First-principles data

crystal & symmetry & system & functional & remark & result \\
\hline
CoLaN3 & No. 12 & (001) facet & band alignment (HSE06, as a correction to r2SCAN+rVV10) & about 1.4 eV less on a face of like energy & barrier height min(Φe, Φh) from InP at the HSE06 level -0.66 eV; HSE06 valence band offset (hole barrier) from InP at the most stable surface -0.66 eV \\
In2MgGeN4 & No. 121 & (110) facet & band alignment (HSE06, as a correction to r2SCAN+rVV10) & - & barrier height min(Φe, Φh) from InP at the HSE06 level -0.05 eV; HSE06 valence band offset (hole barrier) from InP at the most stable surface 0.50 eV; HSE06 CBO vs. InP at the lowest-energy facet -0.05 eV \\
wolframite-type scandium tantalate & No. 13 & (010) facet & band alignment (HSE06, as a correction to r2SCAN+rVV10) & - & barrier height min(Φe, Φh) from InP at the HSE06 level 1.85 eV; HSE06 valence band offset (hole barrier) from InP at the most stable surface 2.58 eV; HSE06 CBO vs. InP at the lowest-energy facet 1.85 eV \\
double perovskite strontium copper tellurate & - & (112) facet & band alignment (HSE06, as a correction to r2SCAN+rVV10) & a learned potential puts a cut that couldn't be used 0.10 J/m² lower & barrier height min(Φe, Φh) from InP at the HSE06 level -0.27 eV; HSE06 valence band offset (hole barrier) from InP at the most stable surface 1.97 eV; HSE06 CBO vs. InP at the lowest-energy facet -0.27 eV \\